Computed values

We ran r2SCAN on r2SCAN+rVV10 geometries on a freestanding (101)-oriented tetragonal HfO$_{2}$ (P42/nmc) thin film with a thickness of 5 cation layers (3.6 × 3.6 × 5.2 Å cell setting, +3% equibiaxial strain, adsorbate-free, no symmetry breaking allowed) (remark: not checked against measurements) and found that its energy of the equally strained crystal that it was cut from relative to the bulk monoclinic (P21/c) phase without strain is 178.3 meV per cation.
When a free-standing (100) film of 8 cation layers cut from tetragonal (P42/nmc) ZrO2 (indexed on a 3.6 × 3.6 × 5.2 Å cell, at +3% biaxial strain, bare) is calculated with r2SCAN on r2SCAN+rVV10 geometries (remark: not checked against measurements), the energy of the equally strained crystal that it was cut from relative to the bulk monoclinic (P21/c) phase without strain is 117.0 meV per cation.
We ran r2SCAN+rVV10 on a free-standing (110) film of 8 cation layers cut from polar orthorhombic (Pca21) Hf0.5Zr0.5O2 (polar axis c, Hf and Zr in alternate planes, at -3% biaxial strain, bare) (remark: not checked against measurements) and found that its energy of the equally strained crystal that it was cut from relative to the bulk monoclinic (P21/c) phase without strain is 127.1 meV per cation.